Computed values

[SevenNet-l3i5 (machine-learned potential)] LaYSbO4I (I4/mmm): formation energy = -2.56 eV/atom
[hybrid DFT (HSE06)] ordered In0.5Ga0.5As (Cmmm, no. 65): formation energy = -0.33 eV/atom
[DFT (LDA)] SnZnSCl2 (Cmcm, no. 63) (remark: doubtful: it includes the strain energy of another functional's geometry): formation energy = -0.99 eV/atom
[DFT (r2SCAN)] SnGaNiSiO6 (R3, no. 146): formation energy = -1.82 eV/atom
[vdW-DF3-opt1] CuZr4Sc (P4/mmm, no. 123) (remark: doubtful: it includes the strain energy of another functional's geometry): formation energy = -0.05 eV/atom
[DFT (LDA)] In2Sb3GaTe9 (Cm) (remark: doubtful: it includes the strain energy of another functional's geometry): formation energy = -0.15 eV/atom
[SOGGA] Co2Cu2Lu2As3P (C2, no. 5) (remark: doubtful: it includes the strain energy of another functional's geometry): formation energy = -0.63 eV/atom
[DFT (LDA)] ZnTiZr4 (P4/mmm, no. 123) (remark: doubtful: it includes the strain energy of another functional's geometry): formation energy = -0.03 eV/atom